First-principles data

When Ti3CAs [Cmcm] is calculated with r2SCAN, the volume is 14 Å^3/atom.
We ran phonons alone in PBEsol, at 300 K on alpha-ThSi2-type LaSi₂ and found that its 300 K mean free path of conduction electrons is 6.3 nm.
We ran r2SCAN+D4 on NbIO₂F₄ [C2] and found that its calculated smallest direct band-gap energy E_g,dir is 2.55 eV.
We ran r2SCAN on Mn3BN [Cmcm] and found that its bulk modulus B is 147 GPa.
When Sc₆MoO₁₂ [R3̄] (temperature: 300) is calculated with Boltzmann equation in PET-MAD, on a structure that the potential relaxed and DFT didn't, the relative coherence contribution to the lattice thermal conductivity at 300 K (BTE, machine-learned potential) is 23 %, the relative contribution of four-phonon processes to the scattering of heat-carrying modes at 300 K, from the Boltzmann transport equation with a machine-learned potential is 9 % and the phonon mean free path at 50% cumulative lattice thermal conductivity at 300 K (BTE, machine-learning potential) is 16.0 nm.
We ran HSE06 on Ra₂HfO₄ [I4/mmm] and found that its calculated bandgap energy is 4.8 eV.
When ScZnSi [P6̄m2] is calculated with r2SCAN+rVV10, for the best-conducting or the mean polarisation, the photon energy at which the interband ε_2 reaches 1 for the best-conducting or the mean polarization is 0.43 eV and the energy of the lowest-lying plasmon mode for the most conducting or the mean polarization is 15.41 eV.
When Hg₂Nb₂O₆Se [C2] (gap: HSE06, wavelength: 589, thickness: 500) is calculated with an independent-particle absorption spectrum (r2SCAN, shifted to HSE06's gap), the calculated optical absorption edge minus bandgap is 0.22 eV, the optical constant n at 589 nm is 2.56 and the Δn at 589 nm is 0.023.